First-principles data

According to hybrid DFT (HSE06), the (110) surface of GdY15O24 (space group C2) (ending in YO3 over 2 Y, from the bulk band edges) has an electron affinity (EA) of 0.21 eV.
According to r²SCAN with HSE06 band edges, H_i in rock salt CaS (under the most favorable growth conditions for the defect) has a formation energy in the +1 charge state with the Fermi level at the valence band maximum of 0.23 eV, a formation energy in the 0 charge state with the Fermi level at the valence band maximum of 2.84 eV and a formation energy in the -1 charge state with the Fermi level at the valence band maximum of 4.64 eV.
At the r²SCAN with HSE06 band edges level, Si_P in MgP4 (space group P21/c) (Wyckoff position 4e at (0.4, 0.61, 0.1)) shows a no. of unpaired e⁻ (charge 0) of 1 and a no. of unpaired e⁻ (charge -1) of 0.00.
According to r²SCAN+rVV10, an Al3Ba3P5(01-12) slab (space group R-3c) (outermost layer Al, subsurface P and Ba) has a mean of the two principal surface stresses (tension positive) of 0.6 N/m.
At the r²SCAN+rVV10 with HSE06 band edges level, cobalt at the neodymium position in NdKS2 (space group R-3m) (remark: 4f levels left out) shows a transition level ε(+/0) measured from the VBM of 0.85 eV, a transition level ε(+/0) measured down from the CBM of 2.28 eV, a transition level ε(0/−) measured from the VBM of 0.98 eV, a transition level ε(0/−) measured down from the CBM of 2.15 eV, a transition level ε(−/2−) measured from the VBM of 2.46 eV and a transition level ε(−/2−) measured down from the CBM of 0.67 eV.
According to r²SCAN with HSE06 band edges, V_Zr in Ba2O16Zr7 (space group R-3) (18f (0.0, 0.37, 0.88), growth conditions giving the lowest defect formation energy) has a formation energy with the Fermi level at midgap of 2.83 eV.
According to DFT (r2SCAN), a Cu3SeTe3V(11-20) slab (space group R3m) (outermost layer half a plane of Cu2Te2, subsurface CuVTeSe, from the bulk band edges) has an ionisation energy of 4.37 eV.
According to r²SCAN with HSE06 band edges, O vacancy in InGa3O6 (space group Cm) (site 2a at 0.31 0 0.41, in the growth that favours it most) (remark: further charges may be stable; The perfect crystal gains by a distortion that a defect or a carrier set off in another calculation, so it is probably unstable at 0 K, and these numbers are for the undistorted form) has a formation energy in the +2 charge state with the Fermi level at the valence band maximum of -4.59 eV and a formation energy in the 0 charge state with the Fermi level at the valence band maximum of 1.39 eV.
At the r²SCAN+rVV10 with HSE06 band edges level, N on Se's site in MgCdSe2 (space group P-4m2) shows a transition level ε(2+/+) measured from the VBM of 0.05 eV, a transition level ε(2+/+) measured down from the CBM of 2.44 eV, a transition level ε(0/−) measured from the VBM of 0.55 eV and a transition level ε(0/−) measured down from the CBM of 1.94 eV.
According to DFT (r2SCAN), an AsCu2PSi2Zr2(101) slab (space group P4mm) (outermost layer As, subsurface CuSi and, on the other side, outermost layer P, subsurface CuSi) has an average surface energy of the two slab faces of 1.70 J/m² and an average isotropic surface stress (positive = tensile) of 1.6 N/m.
According to DFT (r2SCAN), a dilute Ga dopant in Se4V3 (space group C2/m) (remark: it replaces V; with a chemical potential of -1.92 eV for the replaced atom) has a solution enthalpy referenced to the pure solute element of -0.45 eV.
At the r²SCAN+rVV10 level, a C26H22Bi2Br6S4(-113) slab (space group P-1) (outermost layer Br (out of H4Br), subsurface H, H2S, 4 H (out of H4Br) and 2 C, from the bulk band edges) shows an ionisation energy of 5.85 eV.
According to r²SCAN with HSE06 band edges, Ru_Si in N2OSi2 (space group Cmc21) (under the most favorable growth conditions for the defect) has a formation energy in the -4 charge state with the Fermi level at the valence band maximum of 25.80 eV.
At the hybrid DFT (HSE06) level, N_S in alpha-S3Tb2 (Wyckoff position 4c at (0.12, 0.25, 0.94)) (remark: 4f levels left out) shows a transition level ε(+/−) measured from the VBM of 0.95 eV and a transition level ε(+/−) measured down from the CBM of 0.38 eV.
At the DFT (r2SCAN) level, the (101) surface of Ta2Ru (space group I4/mmm) (ending in half a plane of Ru over Ta) shows an out-of-plane displacement of outer ruthenium atoms (positive away from the slab centre) of -0.34 angstrom.
According to r²SCAN with HSE06 band edges, Si_Ga in orthorhombic GaO5ScSr2 (under the most favorable growth conditions for the defect) has a formation energy in the +1 charge state with the Fermi level at the valence band maximum of -2.10 eV.
According to DFT (r2SCAN), a C4Y3(101) slab (space group P4/mnc) (outermost layer YC, subsurface C (out of YC), C and YC) has an E_vac − EF of 2.47 eV.
According to r²SCAN+rVV10, Ca2I6Mg (space group P-31m) has a nearest-neighbour Mg–I distance of 2.96 angstrom and a nearest-neighbour Ca–I distance of 3.12 angstrom.
At the hybrid DFT (HSE06) level, a BiCl6Tl3(101) slab (space group P42/m) (outermost layer half a plane of Tl, subsurface Cl and Tl, from the bulk band edges) shows an ionisation energy of 6.71 eV.
At the r²SCAN+rVV10 level, CdGa2SnAs4 (space group I-42m) shows a mean atomic volume of 25.1 Å³ per atom.
At the r²SCAN with HSE06 band edges level, Cu_Mg in zinc blende MgS shows a no. of unpaired e⁻ (charge +1) of 2, a no. of unpaired e⁻ (charge 0) of 1 and a no. of unpaired e⁻ (charge -1) of 0.00.
At the hybrid DFT (HSE06) level, Cu on Li's site in Li2O (space group Fm-3m) shows a transition level ε(+/0) measured from the VBM of 1.81 eV and a transition level ε(+/0) measured down from the CBM of 4.84 eV.
At the DFT (r2SCAN) level, an AgS3Ta(021) slab (space group Cmcm) (outermost layer half a plane of Ag, subsurface S) shows a specific surface energy of 0.31 J/m².
According to DFT (r2SCAN), the (P_Si + B_Si) complex in 3C-CSi has a relative energy of the most stable configuration found at 4.36 Å separation (q = 0, closest pair set to zero) of 0.16 eV.